DFT results

Task: estimate the hybrid DFT (HSE06) result for TaTiPd2Cu2Al2 (space group P-4m2).
Answer: calculated band gap 0.00 eV

Q: What does DFT (PBEsol) give for rhombohedral Lu6WS12 (space group R-3)?
A: The hole effective mass mh* harmonically averaged over directions is 0.447 mₑ, the elastic stiffness constant C11 is 96.07 GPa, the elastic stiffness constant C12 is 75.04 GPa, the elastic stiffness constant C13 is 44.98 GPa and the elastic stiffness constant C33 is 106.9 GPa.

Task: estimate the DFT (r2SCAN) result for tetragonal BaPb3Sb2O (space group I4mm).
Answer: hole effective mass mh* harmonically averaged over directions 0.188 mₑ and highest zone-center phonon frequency of the computed cell 268.4 1/cm

Q: What does AM05 give for monoclinic ordered La3As1.5P0.5 (space group Cm) (under uniaxial strain of +1.5% in the [100] direction, other dimensions fixed)?
A: The DOS within ~0.2 eV of EF is 0.881 states/eV per atom.

Q: What does DFT (r2SCAN) give for Mg2Co3Ga (space group R-3m) (+1% biaxial strain in the (0001) plane)?
A: The unit cell dimension a is 4.945 Å, the c-axis length is 12.02 Å, the density is 5.776 g/cm3, the avg. NN distance rNN is 2.596 Å, the minimum first-shell coordination distance d_min of Ga is 2.460 Å and the distance from Ga to its farthest first-shell neighbor is 2.460 Å.

Task: estimate the HISS result for tetragonal MnZnSi (space group P4/nmm) (remark: not the ground state; doubtful).
Answer: softest optical mode frequency at q = 0 (negative if unstable) 67.94 1/cm

Q: What does DFT (r2SCAN) give for tetragonal WRh (space group P4/mmm)?
A: The compression modulus is 317 GPa.

Q: What does DFT (PBEsol) give for trigonal In3Al3P5As (space group P3m1)?
A: The E_form is -0.34 eV atom⁻¹.

Task: estimate the SOGGA11-X result for rhombohedral CdGaAsS (space group R3m).
Answer: calculated band gap 3.07 eV

Q: What does DD-r²SCANH give for tetragonal Sr4AsBiO (space group I4mm)?
A: The calculated lowest direct bandgap is 2.150 eV.

Q: What does hybrid DFT (HSE06) give for monoclinic NaAsTi2O6 (space group C2/m)?
A: The E_form is -2.34 eV atom⁻¹.

Q: What does AM05 give for NiAu5 (space group Cmmm)?
A: The DOS within ~0.2 eV of EF is 0.450 states/eV per atom.

Q: What does rMS-RPBEl give for monoclinic Rb2Li2Cd2SeS3 (space group C2)?
A: The volume is 27.0 Å3/atom.

Task: estimate the DFT (r2SCAN) result for Ti2TaVC4 (space group P2/m).
Answer: E_form -0.88 eV atom⁻¹

Q: What does DFT (PBEsol) give for Ge4S5O3 (space group P1)?
A: The compression modulus is 20 GPa.

Q: What does DFT (r2SCAN) give for orthorhombic WTa3C4 (space group Amm2)?
A: The volume is 13.6 Å3/atom.